DFT results

At the rev-vdW-DF2 level, surface-bound NbF on silicon-terminated NbSi2(10-12) shows a q_Bader(ads) of 0.58 e, a Δφ on adsorption at 1.53 nm² per adsorbate of 0.17 eV and a highest adsorbate normal-mode frequency (harmonic approximation) of 621 1/cm.

According to r2SCAN+rVV10, SiMe3Cl adsorbed on hydroxylated monoclinic ZrO2(-111), with 4.5 bridging OH per nm² (molecularly adsorbed at 0.75 per nm²) (remark: at best metastable, as a reacted form is lower in r2SCAN+rVV10) has a total Bader charge summed over the adsorbate atoms, net of nuclear charge of 0.01 e and a vacuum level shift ΔE_vac due to adsorption of -0.55 eV.

At the r2SCAN+rVV10 level, hexafluoroacetylacetone (enol) adsorbed on bare Ir(111) (molecularly adsorbed at 0.98 per nm²) shows a total Bader charge summed over the adsorbate atoms, net of nuclear charge of -0.75 e and a work function change upon adsorption of 0.03 eV.

At the rev-vdW-DF2 level, Ru(dmbd) adsorbed on Ru(10-11) (dmbd: 2,3-dimethylbutadiene) shows a q_Bader(ads) of -0.24 e, a Δφ on adsorption at 0.93 nm² per adsorbate of -1.14 eV and a highest adsorbate normal-mode frequency (harmonic approximation) of 3049 1/cm.

According to rev-vdW-DF2, [Al(CH3CH(CH2)CH3)3Cl] adsorbed on the Al3Sc(111) slab with both Al and Sc in its terminating layer has a q_Bader(ads) of -0.89 e, a Δφ on adsorption at 2.03 nm² per adsorbate of 0.17 eV and a highest adsorbate normal-mode frequency (harmonic approximation) of 3002 1/cm.

At the r2SCAN+rVV10 level, ZrCl4 adsorbed on hydroxylated α-Al2O3(0001), with 15.3 bridging OH per nm² (coverage 0.73 per nm², intact) shows a total Bader charge summed over the adsorbate atoms, net of nuclear charge of -0.16 e and a vacuum level shift ΔE_vac due to adsorption of 1.98 eV.

According to rev-vdW-DF2, atomic Cl adsorbed on Rh(111) precovered with 9.9 O per nm² (1.01 nm² cell) (remark: the layer rearranges into a higher form than its reference, and a lower one may exist; the search may have missed a lower arrangement of the layer) has a q_Bader(ads) of -0.31 e, an adsorption-induced work function change of 0.18 eV and a highest adsorbate normal-mode frequency (harmonic approximation) of 299 1/cm.

According to rev-vdW-DF2, adsorbed SiH3SiHSiH3 on the Si-terminated (011) surface of MnP-type RhSi (axis convention b < a < c) (remark: an adsorbate has partly split) has a q_Bader(ads) of 0.45 e, a Δφ on adsorption at 1.58 nm² per adsorbate of -0.18 eV and a highest adsorbate normal-mode frequency (harmonic approximation) of 2127 1/cm.

At the rev-vdW-DF2 level, CHCHCHCHCCHCHCH adsorbed on Al-terminated θ-CuAl2(001) shows a q_Bader(ads) of -3.65 e, a Δφ on adsorption at 1.46 nm² per adsorbate of -0.08 eV and a highest adsorbate normal-mode frequency (harmonic approximation) of 3016 1/cm.

According to r2SCAN+rVV10, TaCl5 on the bare MgO(100) surface (molecularly adsorbed at 0.71 per nm²) (remark: a bond of the surface opens) has a total Bader charge summed over the adsorbate atoms, net of nuclear charge of -0.45 e and a vacuum level shift ΔE_vac due to adsorption of 1.33 eV.

At the rev-vdW-DF2 level, CH3C(O)O adsorbed on Mo(111) shows a q_Bader(ads) of -0.73 e, a Δφ on adsorption at 1.2 nm² per adsorbate of -0.49 eV and a highest adsorbate normal-mode frequency (harmonic approximation) of 3069 1/cm.

According to r2SCAN+rVV10, benzotriazole adsorbed on Co(0001), with a full layer of H in fcc hollows (molecularly adsorbed at 1.19 per nm²) has a total Bader charge summed over the adsorbate atoms, net of nuclear charge of 0.00 e, a work function change upon adsorption of -0.19 eV and an absolute Hirshfeld spin moment of the adsorbate of 0.00 μB.

According to r2SCAN+rVV10, H2S adsorbed on amine-functionalized monoclinic HfO2(001) with bridging NH2 and bridging OH at 3.8 and 3.8 per nm², respectively (molecularly adsorbed at 0.95 per nm²) (remark: the surface is metastable, as it has a lower form) has a total Bader charge summed over the adsorbate atoms, net of nuclear charge of 0.01 e and a vacuum level shift ΔE_vac due to adsorption of -0.06 eV.

At the r2SCAN+rVV10 level, AlEt3 adsorbed on α-quartz SiO2(0001) with 9.7 geminal silanols per nm² (coverage 0.70 per nm², intact) shows a total Bader charge summed over the adsorbate atoms, net of nuclear charge of 0.06 e and a vacuum level shift ΔE_vac due to adsorption of 0.21 eV.

According to r2SCAN+rVV10, tBuNH2 adsorbed on Si(100)-(2×1), with one H on each dimer atom (molecularly adsorbed at 0.85 per nm²) has a total Bader charge summed over the adsorbate atoms, net of nuclear charge of 0.01 e and a vacuum level shift ΔE_vac due to adsorption of -0.38 eV.

According to rev-vdW-DF2, CH2OH adsorbed on Si-terminated PtSi(011) (axes b < a < c) has a q_Bader(ads) of -0.56 e, a Δφ on adsorption at 1.58 nm² per adsorbate of 0.01 eV and a highest adsorbate normal-mode frequency (harmonic approximation) of 3563 1/cm.